Calculated properties

Bi2SSeTe, sheet; PBEsol (remark: doubtful); electron affinity: 5.03 eV
GeBiSbTe4, sheet, +1% equibiaxial in-plane strain; PBE0@PBE (remark: doubtful); electron affinity: 3.95 eV
NiBr2, sheet; PBEsol; electron affinity: 5.13 eV
ordered W0.5Mo0.5S2, sheet; PBE; electron affinity: 4.15 eV